Simulation summary

Q: What does r²SCAN give for Cs2MgF4 (I4/mmm)?
A: The average partial charge on cesium by Bader partitioning is 0.90 e, the average partial charge on magnesium by Bader partitioning is 1.79 e and the average partial charge on fluorine by Bader partitioning is -0.90 e.

Task: estimate the r²SCAN result for Sr$_3$Ni$_4$Ga$_4$ (I$\bar{4}$3m).
Answer: average partial charge on strontium by Bader partitioning 1.30 e, average partial charge on nickel by Bader partitioning -0.56 e and average partial charge on gallium by Bader partitioning -0.41 e

Task: estimate the r²SCAN result for Y$_5$RuAu$_2$ (Pbam).
Answer: N(E$_F$) with SOC 0.73 per eV per atom

Task: estimate the r2SCAN+rVV10 result for NiMnFeS$_3$ (P2$_1$/m).
Answer: EFG tensor eigenvalue V$_{zz}$ for Ni 3.84 ×10²¹ V/m², electric field gradient asymmetry η at the nickel nucleus 0.67, magnitude of C$_Q$(Ni) 15.1 MHz, highest pure quadrupole resonance frequency of nickel 8.06 MHz, EFG tensor eigenvalue V$_{zz}$ for Mn 1.66 ×10²¹ V/m² and electric field gradient asymmetry η at the manganese nucleus 0.19